Simulation summary

Compound  Space group  Case  Theory  Residual In vacancy count  Residual P vacancy count  Number of surviving interstitials, off-site atoms and antisites  Number of atoms that replaced another atom of the same element  Final PKA distance d_final from its starting site [Å]
InP (indium phosphide)  F-43m, No. 216  knocked-on indium atom, E_recoil = 15.7 eV, single run, T = 0 K, N = 144 atoms, CN = 4 (P), PKA direction [0.27 -0.77 1], 48° off the PKA→P bond vector, impact parameter b = 1.0 Å to In 4.0 Å ahead  r2SCAN molecular dynamics  1  0.00  1  0.00  5.0